Calculated properties

Crystal & System & Functional & Remark & Result \\
\hline
amorphous indium gallium zinc oxide with an atomic ratio of In:Ga:Zn = 1:3:6 & O atom (bonded to 1 In, 1 Ga and 2 Zn; 2.68 Å from the defect) at an O vacancy holding one H (charge -1; as H on metal; the missing O was bonded to 3 In and 1 Zn; nearest metals In at 2.1 Å, Zn at 2.3 Å, In at 2.4 Å, In at 2.4 Å and In at 3.1 Å) & HSE06 on r²SCAN geometries & such values missed their lab check; a learned potential made the glass; it may ionize in a larger cell; metals trap two of the electrons, and in HSE06 such forms are almost never as stable as charge +1 & quadrupole coupling C_Q of ¹⁷O -1.55 MHz \\
aqueous conversion of [RuO2(C2O4)(H2O)] (trigonal bipyramidal, triplet, ligand bound by 2 carboxyl O) to [RuO(C2O4)(OH)2(H2O)] (octahedral, singlet, ligand bound by 2 carboxyl O) & balanced by liquid water; ligand, in any protonation state: oxalate & LC-ωPBE-D3(BJ)/SMD//B3LYP-D4 with no outer waters & not checked against measurements & standard Gibbs energy change at 25 °C 21.6 kJ/mol \\
amorphous La2Si2O7 & one He atom, at one cell's bottleneck, in a ring of 3 La, 1 Si and 4 O atoms, centred 1.54 Å from the nearest atom of the undisturbed glass, closest contact He to O 2.30 Å & PBE0-D3(BJ) on r²SCAN+rVV10 geometries & not checked against measurements; a learned potential made the glass; bonds of the glass change & barrier to permeation (highest point of the easiest path through the glass, relative to the free gas) 0.96 eV; barrier to diffusion (highest point of the easiest path through the glass, relative to the lowest site) 1.01 eV \\
the reaction NH3* → NH2* + H* on Mo(110) precovered with 2.3 acac per nm² & 1.75 nm² cell, acac: acetylacetonate & harmonic transition-state theory on RPBE//rev-vdW-DF2 & the layer has a lower arrangement that the search missed; any barrier to entering the layer is left out & log10 of the reaction probability per collision from the gas (300 °C, if the layer doesn't block it) -7.1 \\